[DFT (PBEsol)] ordered BaCoSi0.25Ge0.75 [I4mm, no. 107], -0.5% (001) biaxial strain: N(E) within ~0.4 eV of EF = 0.769 states/eV per atom, strain-induced change in total energy = 0.357 meV per atom, mean biaxial stress (tension positive) = -0.418 GPa
[r²SCAN+SOC] m-Nb12O29, +1.6% (100) biaxial strain: N(E) within ~0.4 eV of EF = 0.179 states/eV per atom
[PBEsol+D3(BJ)] Al3B3N5Sb [Cm, no. 8], under 2.5 GPa pressure (remark: doubtful): N(E) within ~0.4 eV of EF = 0.162 states/eV per atom
[r2SCAN meta-GGA] Fe5B2Si [I4/mcm], +2.4% uniaxial strain along [100]: N(E) within ~0.4 eV of EF = 0.540 states/eV per atom, spin polarization near EF = -42.92 %, largest atomic spin magnetic moment = 2.598 μ_B, strain-induced change in total energy = 4.500 meV per atom, tension-positive uniaxial stress = 5.965 GPa
[MS0] ReNiSn [P-43m, no. 215], under 10 GPa pressure: N(E) within ~0.4 eV of EF = 0.837 states/eV per atom, spin polarization near EF = 4.45 %, largest atomic spin magnetic moment = 0.341 μ_B
[rMS-RPBEl] Mn2Pt10AsP [I4/mmm], no spin: N(E) within ~0.4 eV of EF = 1.087 states/eV per atom
[DFT (PBEsol)] NiPdAuZn3 [I4/mmm, no. 139]: N(E) within ~0.4 eV of EF = 0.319 states/eV per atom
[r2SCAN meta-GGA] Hf11Ru [Immm], -2.4% biaxial strain in the (010) plane: N(E) within ~0.4 eV of EF = 0.976 states/eV per atom, mean biaxial stress (tension positive) = -2.548 GPa
[r2SCAN meta-GGA] ordered Zr0.5Ti0.5Ir2Cu [P4/mmm, no. 123], biaxially strained by +2% in the (100) plane, cell otherwise fixed: N(E) within ~0.4 eV of EF = 0.742 states/eV per atom, strain-induced change in total energy = 18.08 meV per atom, mean biaxial stress (tension positive) = 9.788 GPa
[optPBE-vdW] Ta2MnAu9 [P4/mmm, no. 123]: N(E) within ~0.4 eV of EF = 1.149 states/eV per atom, spin polarization near EF = -15.14 %, largest atomic spin magnetic moment = 4.144 μ_B
[r2SCAN meta-GGA] Fe5Ru4Si3 [Imm2, no. 44]: N(E) within ~0.4 eV of EF = 0.552 states/eV per atom, spin polarization near EF = -4.99 %, largest atomic spin magnetic moment = 3.075 μ_B
[r2SCAN meta-GGA] AgSnBi [P-43m, no. 215]: N(E) within ~0.4 eV of EF = 0.497 states/eV per atom
[HSEsol] FeCo10Ni [Pmm2, no. 25]: N(E) within ~0.4 eV of EF = 0.329 states/eV per atom, spin polarization near EF = -38.66 %, largest atomic spin magnetic moment = 3.112 μ_B
[GAM] TaCoTe2 [P21/c, no. 14]: N(E) within ~0.4 eV of EF = 0.756 states/eV per atom
[r2SCAN meta-GGA] ordered Ba0.5Ca1.5Rh3Cu [R3m, no. 160], -3.6% axial strain in the [0001] direction: N(E) within ~0.4 eV of EF = 0.837 states/eV per atom, strain-induced change in total energy = 9.775 meV per atom, tension-positive uniaxial stress = -4.983 GPa
[r2SCAN meta-GGA] Pd4Co4Si3Ge [I4mm]: N(E) within ~0.4 eV of EF = 0.848 states/eV per atom, isotropic shear modulus μ (Hill approximation) = 65.69 GPa, E_VRH = 177.3 GPa, C11 = 305.8 GPa, C12 = 92.39 GPa, C13 = 169.3 GPa
[optB86b-vdW+SOC] Fe13CoIr2 [P4/mmm, no. 123]: N(E) within ~0.4 eV of EF = 0.921 states/eV per atom, largest atomic spin magnetic moment = 2.454 μ_B, magnitude of the largest atomic orbital magnetic moment = 0.078 μ_B
[DFT-LDA] Sn9Si7 [P3m1]: N(E) within ~0.4 eV of EF = 0.165 states/eV per atom
[optB88-vdW] Ba5YC6 [C2/m, no. 12]: N(E) within ~0.4 eV of EF = 1.115 states/eV per atom
[r2SCAN meta-GGA] In2Sc3Ga2P7 [I4mm, no. 107]: N(E) within ~0.4 eV of EF = 0.314 states/eV per atom
[DFT (PBEsol)] Y3ScGa2Se6 [Cm], +0.8% biaxial strain in the (100) plane: N(E) within ~0.4 eV of EF = 0.479 states/eV per atom, strain-induced change in total energy = 0.966 meV per atom, mean biaxial stress (tension positive) = 0.781 GPa
[vdW-DF3-opt1] La4Y2Si3Se3 [C2/m, no. 12]: N(E) within ~0.4 eV of EF = 0.418 states/eV per atom
[HISS] Ni7Pd9 [I4/mmm, no. 139] (remark: doubtful: it relaxed to a cell whose proportions differ from the given one's by over 8%): N(E) within ~0.4 eV of EF = 0.271 states/eV per atom, spin polarization near EF = -14.84 %, largest atomic spin magnetic moment = 1.670 μ_B
[PBEsol+SOC] CrPt4 [P-1, no. 2]: N(E) within ~0.4 eV of EF = 1.169 states/eV per atom, largest atomic spin magnetic moment = 2.289 μ_B, magnitude of the largest atomic orbital magnetic moment = 0.124 μ_B